Crystal; Space group; System; Functional; Remark; Result
organosilicate glass (SiCOH) with CH3/Si = 1 (Si₂₂C₂₂O₃₃H₆₆ model); -; one Xe atom; transition-state theory on r²SCAN+rVV10; "not checked against measurements; the glass is a bond-switching model; uncertain by an order of magnitude or more; a real film may be far more permeable; in some cells what the saddle joins is unconfirmed, or the barrier is only a lower bound for its path, or one of the path's saddles is unconfirmed, so the barrier may be too low, or a lower path may be missing, or the top is approximate, as no saddle converged"; "decadic logarithm of the gas permeability coefficient in mol/(m s Pa), low-concentration limit, 25 °C, median of 5 model cells -21.7; decadic logarithm of the gas permeability coefficient in mol/(m s Pa), low-concentration limit, 200 °C, median of 5 model cells -18.9; decadic logarithm of the gas permeability coefficient in mol/(m s Pa), low-concentration limit, 400 °C, median of 5 model cells -17.4"
adlayer of TiCp on Al-terminated γ-TiAl(110); -; 1.37 nm² cell; optB88-vdW//rev-vdW-DF2; "not checked against measurements; at best metastable in rev-vdW-DF2"; E_f per adsorbate at 5.1 nm⁻² (average, referenced to Ti(s), CH₄(g) and H₂(g)) 4.79 eV
Ir(111), with a quarter layer of O in fcc hollows (2×2); -; "C atom (bonded to 3 H and C; one of 2 alike) of intact adsorbed AlMe2(OiPr), coverage 0.98 per nm²"; r²SCAN on r²SCAN+rVV10 geometries; at best metastable, as a reacted form is lower; "Bader charge on C in the ground state 0.03 e; Q_Bader of C (final state, incl. core-hole charge) -1.10 e; core-hole-induced increase in the adsorbate's Bader electron count (overestimates CT) 0.30"
clean NiAl(110) surface; -; "F atom (bonded to W; F-W 1.88 Å) of intact adsorbed WF6, coverage 1.08 per nm²"; r²SCAN ΔSCF on r²SCAN+rVV10 geometries; "not checked against measurements; partly dissociated, with a bond stretched by over 18%; may be in another magnetic state; at best metastable, as a reacted form is lower"; "F 1s XPS chemical shift referenced to F bonded to W in the free WF₆ molecule after addition of the adsorbate-free surface's work function -5.00 eV; F 1s initial-state shift vs. W-bound F in WF₆(g), adsorbate-free surface work function added -1.74 eV; final-state term of ΔBE(F 1s) vs. F bonded to W in gas-phase WF₆, after adding the work function Φ of the adsorbate-free surface -3.26 eV"
rutile-type TiO₂; -; (111) film at +2% biaxial strain, space group C2, the ideal rutile cell's axes a ≤ b; PBEsol; "the same calculation in r2SCAN+rVV10 missed its lab check; functionals give different space groups; r2SCAN+rVV10 missed a lab check of how strain shifts anatase's soft mode; undoped rutile TiO2 comes out much too soft"; "soft-mode frequency along the a axis 77 cm^-1; soft-mode wavenumber along b 77 cm^-1; frequency of the c-polarised soft phonon 64 cm^-1; soft-mode dielectric strength normalised to the sum over all polar phonons (E ∥ a) 0.35; soft-mode fraction of the ionic dielectric constant along b 0.35; c-axis soft-mode contribution normalized to the c-axis ionic dielectric constant 0.14"
charge-compensated La/Ti co-doped polar orthorhombic HfO₂ (Pca2_1) with La on 12.5% and Ti on 6.25% of cation sites and vacancies on 3.12% of O sites; -; stress-free, one quasi-random Hf26La4Ti2O62 cell; LDA; "not checked against measurements; the polar phase is strongly distorted"; mean optical dielectric constant 5.20
dissociation of adsorbed CHNH₂ into adsorbed NH₂ and CH on the Al-terminated RuAl(100) surface; -; -; rev-vdW-DF2; this method missed its lab check; activation energy from the adsorbed reactant 0.64 eV
low-density a-InGaZnO₄ (ρ = 5.53 g/cm³); -; O atom (neighbours Zn at 1.91 Å (which has 4 O), Zn at 2.04 Å (5 O), Zn at 2.06 Å (4 O), In at 2.14 Å (6 O)), defect-free, quenched sample 1; r2SCAN; "not checked against measurements; a learned potential made the glass"; ΔE_B(O 1s, initial state) with respect to the pristine-film O average 0.22 eV
CoI₂; C2/m; -; RPBE//rev-vdW-DF2; "open d shells are described poorly without a U; only collinear orders in a small cell were searched"; "net magnetic moment per f.u. 0.51 Bohr magnetons; maximum local magnetic moment 1.71 Bohr magnetons"
reaction Ti(N(CH3)2)Cl2* → TiCl2* + N(CH3)2* on Si/Ti-terminated C54-TiSi2(131) (axes a < b < c); -; -; optB88-vdW//rev-vdW-DF2; the same calculation in rev-vdW-DF2 missed its lab check; activation energy from the adsorbed reactant 1.14 eV
Al₂O₃(0001) (α phase, clean surface); -; Cl atom (bonded to Si, and to Al of the surface) of intact adsorbed SiHCl3, coverage 0.73 per nm²; PBEsol ΔSCF on r²SCAN+rVV10 geometries; "not checked against measurements; at best metastable, as a reacted form is lower; a bond of the surface opens"; Cl 2p3/2 binding energy minus that of Cl bonded to Si in gaseous SiHCl₃ -1.65 eV
an extra Ru atom in amorphous Ir45Ta55; -; relaxed from the largest voids, mean over sites; PBEsol on r²SCAN geometries; "the same calculation in r2SCAN missed its lab check; a learned potential made the glass; single hops understate the barrier to diffusion"; smallest single-jump activation barrier 1.48 eV
GaMe3 adsorbed on hydroxylated rutile SnO2(110), with 4.7 terminal OH and 4.7 bridging OH per nm²; -; coverage 0.78 per nm², intact; RPBE-D3//r²SCAN+rVV10; "not checked against measurements; depends on the slab's thickness"; adsorption energy, negative when adsorption is favourable -0.62 eV
α-ZrPt; -; r2SCAN structure, axes a < c < b; HSE06 + Boltzmann transport with a constant mean free path; "not checked against measurements; the lattice has imaginary phonons at 295 K in one or more functionals"; "orbital magnetoresistance with the field perpendicular to the current (three-axis average, field × mean free path = 100 T nm) 1.6 %; orbital magnetoresistance with the field perpendicular to the current (three-axis average, field × mean free path = 1000 T nm) 34 %; relative resistivity change from orbital motion in a longitudinal magnetic field, averaged over three axes at Bℓ = 100 T nm 0.75 %; relative resistivity change from orbital motion in a longitudinal magnetic field, averaged over three axes at Bℓ = 1000 T nm 13 %"
reaction GeH₂Cl(g) + e⁻ → GeHCl⁺(g) + H⁻(g) + e⁻; -; -; PBE0-D3(BJ)//ωB97X-D3(BJ); not checked against measurements; thermochemical threshold at 0 K 10.61 eV
gas-phase dissociative electron attachment e⁻ + GaCl2(OiPr) → GaCl(OiPr)⁻ + Cl; -; -; PBE0-D3(BJ)//ωB97X-D3(BJ); not checked against measurements; thermochemical threshold at 0 K 1.53 eV